Simulation summary

Within RPBE, PdSi in Pnma (MnP-type structure, axes b < a < c, in shear on (101) along [010], other stresses relaxed) is found to have a true shear stress (at 1.4% shear strain) of 1.02 GPa, a true shear stress (at 3.5% shear strain) of 2.52 GPa, a true shear stress (at 7% shear strain) of 4.86 GPa, a true shear stress (at 10.5% shear strain) of 6.77 GPa, a true shear stress (at 12.2% shear strain) of 7.55 GPa and a true shear stress (at 14% shear strain) of 8.20 GPa. NaCl in Fm-3m (in shear on (111) along [11-2], other stresses relaxed) was studied in RPBE, where its true shear stress (at 1.4% shear strain) equals 0.18 GPa, its true shear stress (at 3.5% shear strain) equals 0.44 GPa, its true shear stress (at 7% shear strain) equals 0.89 GPa, its true shear stress (at 10.5% shear strain) equals 1.31 GPa, its true shear stress (at 14% shear strain) equals 1.71 GPa and its true shear stress (at 17.5% shear strain) equals 2.07 GPa. HfO2 in Pca21, orthorhombic (polar orthorhombic structure, axes b < c < a, in shear on (110) along [001], other stresses relaxed) was studied in DFT (r2SCAN), where its true shear stress (at 1.4% shear strain) equals 1.38 GPa, its true shear stress (at 3.5% shear strain) equals 3.41 GPa, its true shear stress (at 5.2% shear strain) equals 5.00 GPa, its true shear stress (at 6.1% shear strain) equals 5.72 GPa, its true shear stress (at 7% shear strain) equals 6.38 GPa and its true shear stress (at 8.8% shear strain) equals 7.24 GPa. Within DFT (PBEsol), BaTiO3 in P4mm, tetragonal (tetragonal perovskite structure, in shear on (011) along [100], other stresses relaxed) (remark: in r2SCAN the structure is unstable, or nearly so, even before it's strained; the structure may change to another form before the highest stress) is found to have a true shear stress (at 15.8% shear strain) of 13.0 GPa, a true shear stress (at 17.5% shear strain) of 13.2 GPa, a true shear stress (at 19.2% shear strain) of 12.8 GPa and a true shear stress (at 21% shear strain) of 12.2 GPa. Ordered B-for-In substitution (1 per 8 In sites) in InP in F-43m, cubic (neutral In7BP8 cell of symmetry F-43m, in shear on (111) along [11-2], other stresses relaxed) was studied in RPBE, where its true shear stress (at 21% shear strain) equals 3.58 GPa, its true shear stress (at 24.5% shear strain) equals 3.81 GPa and its true shear stress (at 26.2% shear strain) equals 3.86 GPa. CuAl2 in I4/mcm (C16 structure, in shear on (110) along [001], other stresses relaxed) was studied in DFT (r2SCAN) (remark: the structure may change to another form before the highest stress; past the first instability in r2SCAN), where its true shear stress (at 38.5% shear strain) equals 8.51 GPa. Within DFT (PBEsol), Co in Fm-3m, cubic (in shear on (111) along [1-10], other stresses relaxed) is found to have a true shear stress (at 17.5% shear strain) of 7.08 GPa. TaN in P-62m, hexagonal (ε-phase structure, in shear on (11-20) along [0001], other stresses relaxed) was studied in DFT (r2SCAN), where its true shear stress (at 19.2% shear strain) equals 26.1 GPa and its true shear stress (at 21% shear strain) equals 25.0 GPa. Be in P63/mmc, hexagonal (in shear on (0001) along [1-100], other stresses relaxed) was studied in DFT (PBEsol), where its true shear stress (at 1.4% shear strain) equals 2.34 GPa, its true shear stress (at 3.5% shear strain) equals 5.78 GPa, its true shear stress (at 7% shear strain) equals 11.1 GPa, its true shear stress (at 10.5% shear strain) equals 15.3 GPa, its true shear stress (at 12.2% shear strain) equals 16.5 GPa and its true shear stress (at 14% shear strain) equals 16.9 GPa. Within RPBE, Ru2Al3 in I4/mmm, tetragonal (Os2Al3-type structure, in shear on (110) along [1-10], other stresses relaxed) is found to have a true shear stress (at 17.5% shear strain) of 13.2 GPa, a true shear stress (at 18.4% shear strain) of 13.0 GPa, a true shear stress (at 19.2% shear strain) of 12.6 GPa and a true shear stress (at 21% shear strain) of 11.7 GPa. Within DFT (PBEsol), CuI in F-43m, cubic (in shear on (111) along [1-10], other stresses relaxed) is found to have a true shear stress (at 1.4% shear strain) of 0.17 GPa, a true shear stress (at 3.5% shear strain) of 0.42 GPa, a true shear stress (at 7% shear strain) of 0.84 GPa, a true shear stress (at 10.5% shear strain) of 1.23 GPa, a true shear stress (at 14% shear strain) of 1.59 GPa and a true shear stress (at 17.5% shear strain) of 1.91 GPa. SiC in F-43m, cubic (in shear on (110) along [1-10], other stresses relaxed) was studied in RPBE, where its true shear stress (at 21% shear strain) equals 23.0 GPa, its true shear stress (at 24.5% shear strain) equals 25.8 GPa, its true shear stress (at 28% shear strain) equals 28.6 GPa, its true shear stress (at 31.5% shear strain) equals 31.1 GPa, its true shear stress (at 35% shear strain) equals 33.1 GPa and its true shear stress (at 38.5% shear strain) equals 34.4 GPa.